We ran DFT-PBEsol on the (111) surface of Pd (Fm-3m) (4.5 Å film) and found that its density of states within about 0.2 eV of the Fermi energy is 2.409 states/eV per atom.
We ran DFT (LDA) on the (110) surface of Ti₃Al₇ (C2/m, no. 12) (t_film = 7.5 Å) and found that its density of states within about 0.2 eV of the Fermi energy is 0.541 states/eV per atom.
When the (100) surface of Cr₅Al (Cmmm, no. 65) (t_film = 8.2 Å) is calculated with DFT-r2SCAN (remark: doubtful), the density of states within about 0.2 eV of the Fermi energy is 0.683 states/eV per atom, the spin polarization P close to the Fermi level is -8.44 % and the largest single-site spin moment (m_max) is 3.487 μB.
We ran r2SCAN+SOC on V3Mo2Rh (P4/mmm) and found that its density of states within about 0.2 eV of the Fermi energy is 0.755 states/eV per atom.
When the (110) surface of MoFe₂Pt₃ (P4/mmm, no. 123) (t_film = 5.7 Å) is calculated with DFT (LDA), the density of states within about 0.2 eV of the Fermi energy is 1.042 states/eV per atom, the spin polarization P close to the Fermi level is -37.13 % and the largest single-site spin moment (m_max) is 3.163 μB.
When the (10-10) surface of Nb₆CN₂ (P-31m, no. 162) (t_film = 18.4 Å) is calculated with DFT-HSE06, the density of states within about 0.2 eV of the Fermi energy is 0.439 states/eV per atom.
When WMoGe4 (P4/mmm) is calculated with vdW-DF3-opt1, the density of states within about 0.2 eV of the Fermi energy is 0.278 states/eV per atom.
When the (100) surface of monoclinic NiTi (t_film = 5.6 Å) is calculated with MGGAC, the density of states within about 0.2 eV of the Fermi energy is 0.924 states/eV per atom.